Crystal, Symmetry, System, Functional, Remark, E_form [eV]
trigonal WAlC₂, P3m1, "neutral aluminum antisite on the carbon site (next to 1 Al and 3 W), 36-atom host supercell, chemical potentials taken from the elemental phases", PET-OMat-S (machine-learned potential), -, 2.93
orthorhombic SnGe₂Si₄, Imm2, "neutral missing tin atom (next to 4 Si), 28-atom host supercell, chemical potentials taken from the elemental phases", vdW-DF2, doubtful: it includes the strain energy of another functional's geometry, 0.35
monoclinic Ge₇Si₄C, Cm, "neutral missing silicon atom (site 3 of 4), 36-atom host supercell, chemical potentials taken from the elemental phases", r2SCAN+SOC, doubtful: it includes the strain energy of another functional's geometry, 2.16
monoclinic Y₂ScInN₄, C2/m, "neutral missing yttrium atom (site 1 of 2), 32-atom host supercell, chemical potentials taken from the elemental phases", DFT (PBEsol), doubtful, 9.23